orthorhombic La$_3$GaO$_6$ (#36), H at the O position (site 1 of 4), 1 in 24 by HSE06 => unit-cell edge length a 9.383 Å, lattice constant b 11.80 Å, unit cell dimension c 5.692 Å, average nearest-neighbor distance at the doped site 2.134 Å, change in cell volume per atom 0.206 %
TiSn$_2$TaS$_8$, neutral S monovacancy (next to 2 Sn and 1 Ti) in a sheet, 36-atom cell by TASK => N(E) within ~0.4 eV of E$_F$ 0.116 states/eV per atom
hexagonal WMo$_3$Se$_6$Te$_2$ (#187), P at the Te position, 1 in 6 by DD-RSH-CAM (remark: doubtful) => calculated maximum gap around the Fermi energy 0.524 eV, total spin magnetic moment of the cell 0.500 μB, largest atomic spin magnetic moment 0.084 μB
rhombohedral YSc$_2$AlO$_6$ (#146) by LDA => calculated maximum gap around the Fermi energy 4.281 eV, calculated gap between the highest occupied and lowest unoccupied levels 4.281 eV
orthorhombic CoPt$_5$ (#38), Pd at the Pt position (site 3 of 5), 1 in 30 by PBEsol => unit-cell edge length a 4.539 Å, lattice constant b 2.717 Å, unit cell dimension c 14.12 Å, ⟨d$_{NN}$⟩ (dopant site, 12-fold coordination) 2.723 Å, change in cell volume per atom -0.130 %
CaBi$_2$F$_8$, (100) surface slab, about 8 Å thick (on the ordered crystal's own axes), with H for the outermost F by PBEsol => E$_{vac}$ − E$_{VBM}$ 5.76 eV
tetragonal Ti$_2$Fe$_2$Rh$_2$GaAl (#115), neutral Fe-on-Ti antisite defect (site 1 of 2), 32-atom cell by r2SCAN (remark: doubtful: the moment doesn't fit the electron count, so bands are partly filled on this k-mesh) => calculated gap between the highest occupied and lowest unoccupied levels 0.000 eV
orthorhombic ZnSnPAs (#24), Se at the As position, 1 in 8 by HSE06 => calculated maximum gap around the Fermi energy 0.941 eV, calculated gap between the highest occupied and lowest unoccupied levels 0.000 eV
tetragonal ZnMnAsO (#99) by r2SCAN => largest atomic spin magnetic moment 3.871 μB
trigonal Al$_2$AsSb(11$\bar{2}$0) slab (#156), 10.4 Å film by r2SCAN => calculated minimum direct band gap 1.568 eV
orthorhombic potassium niobium oxide, Ga at the Nb position, 1 in 6 by PBEsol => substitution energy E$_{sub}$ 7.30 eV
orthorhombic SnAl$_2$O$_4$ (#40), neutral Cu at an interstitial site, 42-atom cell, from the pure elements by HSE06 => E$_{form}$ 3.02 eV
BiSb5Te9 (P3m1), neutral Te vacancy (site 9 of 9), 45-atom cell by SCAN0 => calculated maximum gap around the Fermi energy 1.208 eV, calculated gap between the highest occupied and lowest unoccupied levels 1.208 eV
triclinic SrV$_2$P$_4$O$_{14}$ (#2), N at the P position (site 1 of 2), 1 in 8 by r2SCAN (remark: doubtful: it includes the strain energy of another functional's geometry) => substitution energy E$_{sub}$ 9.26 eV
TaNbNi (Fmmm) by HSE12s => calculated band gap 0.00 eV
orthorhombic TaAsTe(100) slab (#71), 3.6 Å film by MGGAC => N(E) within ~0.2 eV of E$_F$ 0.697 states/eV per atom